Simulation summary

Q: What does vdW-DF-C09 give for an isolated sheet of ZrNCl (R-3m) (2 layers)?
A: The cleaving energy is 0.31 J/m².

Q: What does PET-OMAD-S+D3(BJ) (machine-learned potential) give for an isolated sheet of InSe (R3m) (1 layer)?
A: The cleaving energy is 0.50 J/m².